Simulation summary

| Compound | Space group | Case | Functional | Remark | Result |
|---|---|---|---|---|---|
| one Pt atom on free-standing monolayer h-BN with a 21.8° tilt boundary of pentagons and heptagons, with N-N bonds | - | - | r²SCAN+rVV10 | this method missed its lab check | maximum binding energy over all sites, relative to the free atom (positive = bound) 2.17 eV; energy at the top of the pass-through barrier, relative to the atom far from the sheet 0.02 eV; ΔE at the most stable site vs. bulk Pt 3.94 eV; energy relative to bulk Pt at the transition state for passing through 6.13 eV; energy relative to an adatom on the pristine sheet at its deepest site -0.47 eV; energy at the through-sheet saddle point with respect to an adatom on the defect-free sheet 1.73 eV |
| single S atom interacting with a perfect free-standing monolayer of 1H-WS₂ | - | - | HSE06-D3(BJ) on r²SCAN+rVV10 geometries | barely checked against measurements | E_ads at the preferred site (vs. isolated atom, > 0 if bound) 1.93 eV |
| Cu | Fm3̄m | substitutional-interstitial Mg-C pair (Mg on the Cu site), 108-site cell, d_pair = 3.03 Å, 3 host neighbors in common, CN(C–Cu) = 6 | PBEsol on rescaled r²SCAN geometries | not checked against measurements | binding energy (positive for attraction) 0.143 eV |
| K single atom on freestanding graphene with a one-hexagon pore whose 6 edge atoms are singly passivated by H | - | - | r²SCAN+rVV10 | this method missed its lab check | maximum binding energy over all sites, relative to the free atom (positive = bound) 1.39 eV; energy at the top of the pass-through barrier, relative to the atom far from the sheet 0.50 eV; ΔE at the most stable site vs. bulk K -0.47 eV; energy relative to bulk K at the transition state for passing through 1.42 eV; energy relative to an adatom on the pristine sheet at its deepest site 0.07 eV; energy at the through-sheet saddle point with respect to an adatom on the defect-free sheet 1.96 eV |